LiPt<sub>7</sub> [#225] by DFT-PBE → average DOS within approximately ±0.2 eV of the Fermi level 1.239 states/eV per atom
Ca<sub>2</sub>LaCP [#99], under an applied pressure of 4 GPa by DFT (LDA) → average DOS within approximately ±0.2 eV of the Fermi level 0.282 states/eV per atom